First-principles data

With HSE06, we obtain for BiSn₂Cd₂As₃ in C2, monoclinic an E_form of -0.12 eV/atom.
With PET-OMAD-S (machine-learned potential), we obtain for PbSiAs2 in I-42d an E_form of 0.07 eV/atom.
Calculations on Co₂WGeSi₂ in P4mm, tetragonal with GGA-PBEsol yield an E_form of -0.18 eV/atom.
Calculations on Zn₅MgS₅Se in P3m1, trigonal with PBEsol+D3(BJ) (remark: doubtful: it includes the strain energy of another functional's geometry) yield an E_form of -0.91 eV/atom.
With rSCAN, we obtain for SnTiCu₂O₆ in Pmm2, orthorhombic (remark: not the ground state; doubtful: it includes the strain energy of another functional's geometry) an E_form of -1.70 eV/atom.
With r²SCAN, we obtain for Ge₄S₇O in P1, triclinic an E_form of -0.50 eV/atom.
Calculations on Sn₂LiKBr₆ in R3, rhombohedral with PET-OMat-S (machine-learned potential) yield an E_form of -1.25 eV/atom.
With PET-OMat-S (machine-learned potential), we obtain for In₄HgSb₄S in R3m, rhombohedral an E_form of -0.12 eV/atom.
Calculations on Ga₂AgLiTe₄ in I4̄, tetragonal with MACE-MPA-0 (machine-learned potential) yield an E_form of -0.48 eV/atom.
Calculations on Rh₃BaB₂ in P6/mmm, hexagonal with HSE06 (remark: doubtful: it includes the strain energy of another functional's geometry) yield an E_form of -0.60 eV/atom.
Calculations on Bi₂In₄Ba in C2/m, monoclinic with PET-OMAD-S (machine-learned potential) (remark: doubtful: it relaxed to a cell whose proportions differ from the given one's by over 8%) yield an E_form of -0.26 eV/atom.
With r²SCAN, we obtain for RbVN2 in I-42d an E_form of -0.95 eV/atom.
With r²SCAN, we obtain for IrCdRbBr₄Cl₂ in C2, monoclinic an E_form of -1.16 eV/atom.
Calculations on BaEu4Li in P4/mmm with r²SCAN yield an E_form of 0.00 eV/atom.
With AM05, we obtain for Al₆TiLu in P4/mmm, tetragonal an E_form of -0.40 eV/atom.
Calculations on Sn₄Au₃CuSb₄ in P4̄3m, cubic with r²SCAN yield an E_form of 0.06 eV/atom.
With TM, we obtain for NiP₂ in Pnnm, orthorhombic an E_form of -0.39 eV/atom. As measured, NiP2 (C2/c) has a formation enthalpy of -40 kcal/mol, or -0.578 eV/atom (298 K).
Calculations on PbIn₂CdCl₆ in R3, rhombohedral with GGA-PBEsol yield an E_form of -0.99 eV/atom.
Calculations on Rh3Zn2In in P4/mmm with MS-PBEl (remark: doubtful: it includes the strain energy of another functional's geometry) yield an E_form of -0.40 eV/atom.
Calculations on In₃BP₂As₂ in Amm2, orthorhombic with PET-MAD-S 1.6 (machine-learned potential) yield an E_form of -0.08 eV/atom.
With r2SCAN+SOC, we obtain for Ca₂SrSb₂ in P3̄m1, trigonal an E_form of -1.26 eV/atom.
With SCAN+rVV10, we obtain for Cu₄CsP₃ in R3̄m, rhombohedral an E_form of -0.14 eV/atom.
With r2SCAN+rVV10, we obtain for Mo₂WTa₃ in P4/mmm, tetragonal (remark: doubtful: it includes the strain energy of another functional's geometry) an E_form of -0.16 eV/atom.
With GGA-PBEsol, we obtain for SnHfSi2O8 in Cmmm an E_form of -2.54 eV/atom.
With r²SCAN, we obtain for MgSrCu2 in P63/mmc an E_form of -0.06 eV/atom.
Calculations on FeTi₂Hf in Immm, orthorhombic with MACE-MPA-0 (machine-learned potential) yield an E_form of -0.18 eV/atom.
With HSE06, we obtain for AlPd₂Y in P6₃/mmc, hexagonal (remark: doubtful: it includes the strain energy of another functional's geometry) an E_form of -1.10 eV/atom.
With r2SCAN-L, we obtain for KCs₃S₂ in P4̄m2, tetragonal an E_form of -1.17 eV/atom.
Calculations on BiSbSTeSe in Cm with rVV10 yield an E_form of -0.31 eV/atom.
With r²SCAN, we obtain for Ga₃PAs₂ in P6₃mc, hexagonal an E_form of -0.46 eV/atom.
With RPA@r2SCAN, we obtain for PdRhSc₂ in P4/mmm, tetragonal an E_form of -0.96 eV/atom.
With GGA-PBEsol, we obtain for Mo₃W₂C₅ in P6̄m2, hexagonal an E_form of -0.23 eV/atom.